Simulation summary

formula; space group; method; remark; formation energy per atom [eV per atom]; experiment
Zr₂Hf₃Sc; P6̄2m; rMS-RPBEl; -; 0.0; -
rhombohedral BiAlO3; R3c; r2SCAN+D3(BJ)-ATM; -; -2.3; -
MgPdInSn; P3m1; r2SCAN+SOC; -; -0.4; -
In₂Al₂PAsSb₂; Cm; r2SCAN+SOC; -; -0.3; -
NbTaCa₄As₆; C2; PET-OMat-S (machine-learned potential); -; -0.7; -
A15 SnV₃; Pm3̄n; TM; -; -0.2; formation enthalpy -66.9 kJ/mol (cubic, 298 K)
TaAg₃SSe₃; R3m; rev-vdW-DF2; -; -0.4; -
Ga5N2AsSb2; R3m; vdW-DF; doubtful: it includes the strain energy of another functional's geometry; 0.1; -
Ga₄In₂N₃Sb₃; P3m1; PET-OMat-S (machine-learned potential); -; 0.1; -
SnGaAu₂Sr; Imm2; PET-OMat-S (machine-learned potential); -; -0.6; -
Ga5AlP4Bi2; Pmm2; PBEsol+D3(BJ); doubtful: it includes the strain energy of another functional's geometry; -0.1; -
Y2AuCuGe2; P3m1; HSE06 hybrid DFT; doubtful: it includes the strain energy of another functional's geometry; -0.9; -
MgHg2Zn2Te5; R3m; PET-MAD-S 1.6 (machine-learned potential); -; -0.5; -
Lu₄Se₅S; Pm; AM05; doubtful: it includes the strain energy of another functional's geometry; -1.8; -
Mg2ZnCd2O5; Imm2; DFT-LDA; -; -1.8; -
InNiAu₂Cu; P3m1; RPA@r2SCAN; doubtful: it includes the strain energy of another functional's geometry; 0.1; -
Sn₂La₄Ca₂AsN; I4/mmm; DFT (PBEsol); -; -0.9; -
IrPS; Pmn2₁; r2SCAN-L; -; -0.8; -
MoV₃O₆; R3; r2SCAN+D3(BJ); doubtful; -2.4; -
InGd₅; P4/mmm; SevenNet-0 (machine-learned potential); -; -0.2; -
TiWRu2; Cmcm; PET-OMat-S (machine-learned potential); -; -0.3; -
Ga₂BaO₄; C2; HSE06 hybrid DFT; -; -2.3; -
Pt₅V; Cmmm; PET-OMat-S (machine-learned potential); -; -0.4; -
Zn₂KRbAs₂; P3̄m1; revTPSS; -; -0.4; -
SrInClBr2; P21/m; DFT (PBEsol); -; -1.7; -
Ca2LaLu; P4mm; DFT-LDA; -; 0.1; -
CdBaPH; P6₃mc; LDA+SOC; doubtful: it includes the strain energy of another functional's geometry; -0.7; -
ZnRb₂Br₄; I4/mmm; DFT (PBEsol); -; -1.5; -
ZrSc₃; P4/mmm; r2SCAN meta-GGA; -; 0.0; -
Al₂In₂NSb₃; Amm2; PET-OMAD-S (machine-learned potential); -; 0.0; -
Ge₂S₃Se; Pm; DFT-LDA; doubtful: it includes the strain energy of another functional's geometry; -0.3; -
ScSb₃STe₅; Pm; MACE-MPA-0+D3(BJ) (machine-learned potential); -; -0.5; -